Computed values

We ran DFT-PBEsol on the (110) surface of Ta2WMn (P4/mmm) (4.4 Å film) and found that its mean nearest-neighbour distance is 2.510 Å, its z_max − z_min of the slab's atomic positions is 2.127 Å and its min. internuclear distance is 2.468 Å. We ran DFT-r2SCAN on Mo_Ta in GaTa₂C MAX phase (P6₃/mmc) (substituted fraction x = 1/16) and found that its density of states N(E) averaged over approximately E_F ± 0.4 eV is 0.345 states/eV per atom. When a (001) film of Sc3BiTe2 (about 12 Å thick (on the ordered crystal's own axes), with S for the outermost Te) is calculated with DFT-PBEsol, the vacuum work function is 3.00 eV. We ran revTPSS on ordered WSe₀.₅Te₁.₅ (P2₁/m) and found that its theoretical direct gap E_g,dir is 0.936 eV. When a (0 0 1)-oriented surface of AuAgTe (C2/m) (16.7 Å thick film) is calculated with DFT-HSE06, the theoretical bandgap energy is 0.00 eV. When the (010) surface of ScBiSe3 (P21/m) (3.9 Å film) is calculated with DFT-r2SCAN, the ionization potential is 5.90 eV. We ran DFT-r2SCAN on RhIr₂Cr (I4̄m2) and found that its density of states N(E) averaged over approximately E_F ± 0.4 eV is 0.912 states/eV per atom, its spin polarization ratio near the Fermi energy is 16.85 % and its max. atomic spin moment m_s is 2.311 μB. When a neutral Cu-on-Au antisite in LaAuCu4 (F-43m) (24-atom cell, from the pure elements) is calculated with LAK (remark: doubtful: it includes the strain energy of another functional's geometry), the E_f is 0.81 eV.